formula	symmetry	system	method	remark	result
CrRhSn₂	#38	-	r2SCAN	-	formation energy -0.19 eV/atom
GeNb₂O₇	#140	-	r2SCAN+rVV10	-	computed band gap 2.45 eV
Ni₂RhIn₃(110) surface	#65	spin-restricted	r2SCAN	-	surface energy 1.28 J/m2
Ca₃SnO₄	#2	-	r2SCAN	-	volume 15.2 Å³/atom
YBiCoO₆	#2	-	r2SCAN+U+rVV10	-	formation energy -1.83 eV/atom
Rb₃Y₂(AsO₄)₃	#5	-	r2SCAN	-	formation energy -2.32 eV/atom
CoCr₄Te₈	#164	-	r2SCAN with spin-orbit coupling in second variation	-	orbital moment of the most magnetic atom in r2SCAN -0.002 μB
Zr₂Nb₄Mn₇	#166	-	r2SCAN	-	shear modulus 78 GPa; Young's modulus 188 GPa
Li₁₀Rh₂H₇	#156	-	r2SCAN	the magnetic order is undecided	net magnetic moment 0.00 μB/atom
SnSF2	P-1	-	r2SCAN+rVV10	-	volume 19.6 Å³/atom
MgMn2Rh2P4	P21/m	-	r2SCAN+rVV10	-	density 5.85 g/cm³; energy above competing phases 103 meV/atom; cohesive energy 4.48 eV/atom; states at Fermi level 0.33 per eV per atom
Lu₃O₄	#12	-	r2SCAN+rVV10	-	volume 13.8 Å³/atom
VMnC	#33	-	r2SCAN	-	formation energy -0.29 eV/atom
ScMoO₃(112̄0) surface	#161	-	r2SCAN+U	-	surface energy 1.81 J/m2
NiMoO₃	#1	-	r2SCAN+U	-	computed band gap 1.25 eV
NiSi2O6	P42/mnm	-	r2SCAN	-	shear modulus 182 GPa; Young's modulus 452 GPa
Mn7Ga3Al2	P4/mmm	-	r2SCAN	-	density 6.42 g/cm³; energy above competing phases 22 meV/atom; cohesive energy 3.42 eV/atom; states at Fermi level 0.55 per eV per atom
VMn3	Immm	-	OFR2	-	density 8.06 g/cm³; states at Fermi level 1.05 per eV per atom
Zn₃MnO₄	#156	-	r2SCAN+U	-	bulk modulus 140 GPa
K₂Sn₂Se₃	#59	-	rev-vdW-DF2	-	formation energy -0.74 eV/atom
RbRu₂F₆	#166	-	r2SCAN	-	largest atomic moment 0.35 μB; magnetisation 0.08 T; size of the spin polarisation at Fermi level 100 %; lead of parallel spins over the best other order 5 meV per magnetic atom
Mn₂BeAs₂(112) surface	#137	-	r2SCAN	-	surface energy 0.80 J/m2
Li₂Tc₄O₉(001) surface	#15	-	r2SCAN	may be polar	surface energy 1.21 J/m2
LaAu₃Zn₅	#194	-	r2SCAN	-	computed band gap 0.00 eV